First-principles data

* bcc Mo(110) / Mo-terminated W5Si3-type Mo5Si3(110) junction, written bottom/top, 18:4 surface unit cells matched, mismatch strain up to 1.8%, each crystal twisted by 7° from the previous one (close-packed rows): r²SCAN (remark: an idealized interface) bottom Mo net Bader charge per unit interface area 0.6 e/nm², net Bader charge per area of the upper Mo₅Si₃ -0.6 e/nm²